NaY7C4 (space group P-6m2) / DFT-r2SCAN / shear modulus G 23 GPa / elastic modulus (E) 59 GPa